isolated NH3 molecule on an unsupported h-BN monolayer containing a 13-atom pore (three rings around one B) with one H on each of the 9 rim atoms, at the transition state for passing through | HSE06-D3(BJ) on r2SCAN+rVV10 geometries | calculated gap between the filled and empty levels at Γ (in a periodic sheet of 92 atoms): 5.38 eV
one Ne atom on free-standing pristine monolayer InSe, at the transition state for passing through | HSE06-D3(BJ) on r2SCAN+rVV10 geometries | calculated gap between the filled and empty levels at Γ (in a periodic sheet of 64 atoms): 2.38 eV